DFT results

r²SCAN gives a (110)-oriented surface of PdCuZnAl (space group P4mm, No. 99) (d$_{slab}$ = 8.6 Å) a specific surface energy of 1.28 J m⁻².
MACE-MPA-0 (machine-learned potential) gives a (110)-oriented surface of FeZn$_{2}$ (space group Cmcm, No. 63) (d$_{slab}$ = 10.2 Å) a specific surface energy of 1.24 J m⁻².